CaMnAs2 [P4/nmm] by DFT-r2SCAN -> NN Mn–As separation 2.53 Å, nearest-neighbour As–As distance 2.81 Å, NN Ca–As separation 3.06 Å
BaHfS3 [C2/m] by r²SCAN+rVV10 -> volume 25 Å^3/atom
hexagonal Hf$_5$Ge$_3$P [P6$_3$/mcm] by DFT-r2SCAN -> NN Hf–P separation 2.56 Å, NN Hf–Ge separation 2.76 Å, nearest-neighbour Hf–Hf distance 2.85 Å
cubic LiScNiSn [F-43m] by DFT-r2SCAN -> bulk modulus K 99 GPa
Sc6RhBi2 [P-62m] by DFT-r2SCAN -> avg. Im ε$_{inter}$ for λ from 800 to 2500 nm 30
rhombohedral Mg$_2$Ni$_3$Sb [R-3m] by DFT-r2SCAN -> elastic constant C$_{11}$ 191 GPa, elastic constant C$_{12}$ 65.8 GPa, elastic constant C$_{13}$ 80.5 GPa, elastic constant C$_{33}$ 251 GPa, elastic constant C$_{44}$ 57.7 GPa, elastic constant C$_{14}$ 15.2 GPa
orthorhombic KBaAsO$_4$ [Pnma] by DFT-r2SCAN -> bulk modulus divided by modulus of rigidity 2.56, speed of sound (longitudinal) 4.27 km s⁻¹, transverse speed of sound 2.16 km s⁻¹, mean sound speed 2.42 km s⁻¹, T$_{Debye}$ 281 K, minimum lattice thermal conductivity κ$_{min}$ 0.73 W/m-K
tetragonal ScNi$_4$In$_8$ [I4/mmm] by DFT-r2SCAN -> elastic constant C$_{11}$ 170 GPa, elastic constant C$_{12}$ 79.9 GPa, elastic constant C$_{13}$ 61.1 GPa, elastic constant C$_{33}$ 151 GPa, elastic constant C$_{44}$ 33.2 GPa, elastic constant C$_{66}$ 45.6 GPa
orthorhombic SrSO$_3$ [Pnma] by r²SCAN + SOC -> valence-band spin-splitting energy 0.00 meV, VB spin-splitting coefficient α 0.00 eV Å, spin-orbit-induced spin splitting in the conduction band 0.00 meV, k-linear conduction-band spin-splitting coefficient 0.00 eV Å
monoclinic CsAg(SeO$_4$)$_2$ [C2/m] by DFT-r2SCAN -> volume 17 Å^3/atom
orthorhombic CaSO$_4$ [Pmn2$_1$] by DFT-r2SCAN -> enthalpy of formation -2.4 eV atom⁻¹ [measured: CaSO4 (anhydrite, Cmcm): formation enthalpy -342.4 kcal/mol (298 K)]
triclinic Mg$_2$WMoO$_6$ [P1] by r²SCAN+U -> hole effective mass along a direction 4° from [10−1] 1.7 m_e, hole effective mass m$_h$* at 11° from the b* axis 15 m_e, hole effective mass along a direction 10° from [101] 40 m_e
tetragonal Pt$_5$AlP [P4/mmm] by DFT-r2SCAN -> worst-axis resistivity scaling figure of merit ρ$_0$ × λ 47.0 ×10⁻¹⁶ Ω m²
tetragonal Ti$_{12}$CoZn$_3$ [P4/mmm] by DFT-r2SCAN -> magnetisation μ$_{0M}$ 0.072 T, Fermi-level spin polarization 5 %
triclinic C$_{35}$H$_{24}$Cu$_2$N$_2$O$_{14}$ [P-1] by r²SCAN+rVV10 shifted to the HSE06 gap -> long-wavelength index of refraction 1.63, optical dielectric constant 2.67, refractive index at a wavelength of 589 nm 1.66, optical anisotropy Δn in the long-wavelength limit 0.121, birefringence at 589 nm 0.125, Abbe value 41
orthorhombic ScCu$_6$Zn$_6$ [Immm] by DFT-r2SCAN -> bulk modulus K 121 GPa
monoclinic TlZnPO$_4$ [P2$_1$] by DFT-r2SCAN -> bulk modulus K 47 GPa
rhombohedral Sc$_2$AsO [R-3m] by DFT-r2SCAN -> elastic constant C$_{11}$ 189 GPa, elastic constant C$_{12}$ 84.8 GPa, elastic constant C$_{13}$ 83.9 GPa, elastic constant C$_{33}$ 213 GPa, elastic constant C$_{44}$ 92.8 GPa, elastic constant C$_{14}$ -8.3 GPa
YMg9Zn3 [C2/m] by DFT-r2SCAN -> real relative permittivity (n² − k²) at 633 nm -24, imaginary permittivity ε″ at 633 nm 25
La2Pd4GaGe3 [P-4m2] by DFT-r2SCAN -> electronic DOS at the Fermi energy 0.57 per eV per atom
Np(PO4)F2 [Pmmn] by r²SCAN+rVV10 -> effective mass of holes in the a direction 2.2 m_e, m$_h$* (∥ b) 6.9 m_e, hole effective mass along the c axis 21 m_e
Cu2RuCl6 [R-3] by DFT-r2SCAN -> average spin moment m$_s$ per Ru site including the moments it induces 1.99 Bohr magnetons
tetragonal CaPu$_2$Se$_4$ [I-42d] by DFT-r2SCAN -> volume 25 Å^3/atom
monoclinic Cs$_6$H$_2$BrF$_3$ [C2/m] by r²SCAN+rVV10 shifted to the HSE06 gap -> threshold energy for direct absorption of 1 per micrometer 4.53 eV, computed absorption onset energy minus bandgap 0.18 eV, threshold energy for direct absorption of 10 per micrometer 4.73 eV, direct absorption coefficient at 589 nm 0.00 per μm, ideal solar cell efficiency for a 0.5 μm thick absorber with direct absorption only 0.0 %